Calculated properties

Crystal; Symmetry; System; Method; Remark; Result
orthorhombic Hf₂TaNbGe₂(001); Immm, no. 71; 14.7 Å film; r2SCAN+SOC; doubtful: it includes the strain energy of another functional's geometry; γ_surf 1.9 J/m2
tetragonal Mo₂VO₆; P4₂/mnm, no. 136; -; DFT (PBEsol); doubtful; volume 10 Å3/atom